First-principles data

Calculations on a 2D sheet of SnZrS4 with DFT-PBEsol yield an ionisation energy of 6.5 eV. Calculations on a neutral Na-on-Ta antisite defect (site 1 of 2) in Ta3Sr2NaO9 in P-3m1, no. 164 (45-atom supercell, referenced to the pure elements) with PET-OMat-S (machine-learned potential) yield an E_f of -0.7 eV. With DFT-PBEsol, we obtain for the ordered Hf0.5Zr0.5WC2(010) surface in C2/m, no. 12 (7.9 Å thick layer) a density of states within about 0.2 eV of the Fermi energy of 0.467 states/eV per atom. With BEEF-vdW, we obtain for the Hf3SiC(110) surface in Cmcm, no. 63 (9.7 Å thick layer) a density of states within about 0.2 eV of the Fermi energy of 0.633 states/eV per atom. With r2SCAN+D3(BJ)-ATM, we obtain for the AlTi(010) surface in Pmma, no. 51 (5.8 Å thick layer) a work function Φ of 4.0 eV. Calculations on the (100) surface of Fr2RbNbTe4 in I-42m (9.2 Å film) with DFT-HSE06 (remark: doubtful: the cells may differ in a second way, such as a distortion that only some of them made, so their differences needn't come from the stated change) yield a surface energy of 0.1 J/m². With SOGGA, we obtain for substitutional Y on the La site in Bi4La3Ca in Pm-3m, no. 221 (1/12 substitution) a density of states within about 0.4 eV of the Fermi energy of 0.709 states/eV per atom. With DFT-r2SCAN, we obtain for the (10-10) surface of Nb2NiAl3 in P63/mmc (13.3 Å film) a mean distance to the closest neighbouring atom of 2.573 angstrom, a vertical distance between the film's topmost and bottommost nuclei of 12.04 angstrom and a separation of the closest pair of atoms of 2.436 angstrom. Calculations on substitutional Al on the Ge site (site 2 of 7) in SnGe6 in Imm2, no. 44 (1/24 substitution) with r2SCAN+rVV10 (remark: doubtful: it includes the strain energy of another functional's geometry) yield a ΔE_sub of 0.2 eV. With PET-OMat-S (machine-learned potential), we obtain for substitutional Hf on the Sn site in SnSr2O4 in Cmce, no. 64 (1/4 substitution) a ΔE_sub of -5.8 eV. Calculations on Cd substituting for Cu in Cu2O3 in Fdd2 (1 in 12) with DFT-r2SCAN yield a ΔE_sub of 0.1 eV. Calculations on MnWTa2 in Pmma, no. 51 with MACE-MPA-0 (machine-learned potential) yield a formation energy per atom of -0.2 eV/atom. Calculations on a 2D sheet of Ta2Hf3S2Se8 in Cm, no. 8 (1 ML) with r2SCAN+D3(BJ) yield a work function Φ of 5.3 eV. With HISS, we obtain for substitutional Pb on the Ag site in a sheet of HfAg2Cl6 (1/8 substitution) a CBM depth below vacuum of 3.6 eV. With DFT-r2SCAN, we obtain for P substituting for S (site 3 of 5) in MgPb2Sn2S5 in R3m (1 in 15) a ΔE_sub of 1.7 eV. Calculations on SnGaMg2Sr2 in Pmc21, no. 26 with DFT-HSE06 (remark: doubtful: it includes the strain energy of another functional's geometry) yield an energy of mixing ΔE_mix (reference states: SrMgSn and SrMgGa, both in space group Pnma) of 8.796 meV atom⁻¹. Calculations on a neutral vacant Mo site in ordered W0.5Mo0.5Ru2Ir in Amm2, no. 38 (32-atom supercell, referenced to the pure elements) with r2SCAN+rVV10+SOC (remark: doubtful: it includes the strain energy of another functional's geometry) yield an E_f of 4.2 eV. Calculations on Zr5HfS2Se10 in P1, no. 1 with B3LYP (remark: doubtful: it includes the strain energy of another functional's geometry) yield an energy of mixing ΔE_mix (reference states: Zr3SSe5 and Hf3SSe5, both in space group P31m) of 0.137 meV atom⁻¹. With DFT-PBEsol, we obtain for substitutional Bi on the Sb site in Sb2VO5 in P-1, no. 2 (1/8 substitution) a unit-cell parameter a of 4.997 angstrom, a unit cell dimension b of 5.320 angstrom, a unit-cell parameter c of 9.274 angstrom, a mean dopant–neighbour distance over the 3 closest atoms of 2.201 angstrom and a ΔV/V (per-atom volumes) of 2.258 %. Calculations on a neutral vacant Pd site (site 6 of 7) in Pd13Pt3 in Amm2, no. 38 (platinum-rich, 32 atoms/cell) with DFT-PBEsol yield an E_f of 1.3 eV. Calculations on substitutional Li on the Cu site (next to 3 Cu and 3 Si) in ordered CaCu2Si0.5Ge0.5 in P-3m1, no. 164 (1/16 substitution) with MACE-MPA-0 (machine-learned potential) yield a ΔE_sub of 0.1 eV. With PBEsol+DMFT, we obtain for Bi2PtNiO8 in P2/m, no. 10 a largest lasting magnetic moment of any d shell in the paramagnetic regime of 1.754 Bohr magnetons and a largest instantaneous d-electron local moment of 1.834 Bohr magnetons. With AM05, we obtain for substitutional F on the O site (site 2 of 2) in AlCrIn2O6 in R3, no. 146 (16.7% F doping) (remark: doubtful: the moment doesn't fit the electron count, so bands are partly filled on this k-mesh) a net spin magnetic moment per cell of 3.786 Bohr magnetons and a maximum local spin moment of 3.387 Bohr magnetons. Calculations on the AlIn2Sb3(010) surface in Imm2, no. 44 (6.8 Å thick layer) with DFT-PBEsol yield a surface energy of 0.5 J/m². With r2SCAN+D4, we obtain for HgCd2O3 in R-3m, no. 166 a mean atomic volume of 15 Å^3/atom. Calculations on a neutral interstitial Xe atom in TaTi3C2 in R-3m, no. 166 (24 atoms/cell) with DFT-PBEsol yield a density of states within about 0.4 eV of the Fermi energy of 0.585 states/eV per atom. With vdW-DF3-opt1, we obtain for MoNi2 in I4/mmm a wavenumber of the lowest-lying optical phonon at the Brillouin zone centre (negative if imaginary) of 167.8 cm^-1. Calculations on the CuPt2(0001) surface in P63/mmc, no. 194 (6.6 Å thick layer) with DFT-PBEsol yield a work function Φ of 5.9 eV. Calculations on TiHf2Zr3GeSi2 in Amm2, no. 38 with DFT-PBEsol yield a mean atomic volume of 18 Å^3/atom. Calculations on MoCuO4-III with mBEEF (remark: not the ground state) yield a calculated width of the largest electronic gap close to EF of 0.803 eV and a calculated E_gap (HOMO-LUMO) of 0.803 eV. Calculations on a neutral vacant Sr site (site 1 of 2) in InTlSr2I6 in R3, no. 146 (30-atom supercell, referenced to the pure elements) with PET-OMat-S (machine-learned potential) yield an E_f of 4.5 eV. With DFT-PBEsol, we obtain for substitutional As on the O site (site 1 of 6) in Bi2S3O12 in C2/c, no. 15 (1/24 substitution) a net spin magnetic moment per cell of 1 Bohr magnetons and a maximum local spin moment of 0.393 Bohr magnetons.